Simulation summary

Compound; Space group; Case; Method; Remark; Density of states at the Fermi level [states/(eV atom)]
Al3Sc (scandium trialuminide); Pm-3m, #221; freestanding 1.18-nm-thick (111)-oriented thin film, 5 monolayers; PBEsol on rescaled r²SCAN geometries; -; 0.366
Ru (ruthenium); P6_3/mmc, #194; freestanding 1.22-nm-thick (11-20)-oriented thin film, 9 monolayers; RPBE on rescaled r²SCAN geometries; functionals differ widely on its moments; 1.14
Cu (copper); Fm-3m, #225; H atoms randomly occupying interstitial sites, 5.8 defects per 100 lattice sites; DFT-PBEsol; -; 0.29
TaC; Fm-3m; randomly placed S atoms on C sites, 12.0 per 100 lattice sites, or 24% of the C sites; r²SCAN on PBEsol geometries; -; 0.34